Crystal  Symmetry  Case  Theory  Result  lab value
Fe2MoO4  #28  -  r2SCAN meta-GGA  cell volume per atom 11.0 Å3/atom  -
Al2O3  #33  -  r2SCAN meta-GGA  calculated min. direct gap 5.99 eV  Al2O3 (α, R-3c): band gap 8.8 eV (direct)
LuRu3B2  #191  -  r2SCAN meta-GGA  theoretical density 10.77 g cm⁻³; cohesive energy of the solid 6.44 eV/atom; DOS at the Fermi level 0.59 per eV per atom  -
ScCr6Ge6  #191  NM calculation  r2SCAN meta-GGA  theoretical density 7.35 g cm⁻³; cohesive energy of the solid 3.78 eV/atom; DOS at the Fermi level 0.62 per eV per atom  -